DFT results

formula & method & remark & result \\
\hline
a-Hf0.6Sc0.4O1.8–GaN interface & r2SCAN with hybrid band edges & a learned potential made the glass; this method failed a lab check: barrier for electrons & electron barrier height 1.964 eV \\
Ca3BN3(110) contacted by MoSi2(101) & r2SCAN+rVV10 with HSE06 band edges & this method failed a lab check: a barrier's change between two metals on one substrate & φBn 0.43 eV; φBp 0.86 eV \\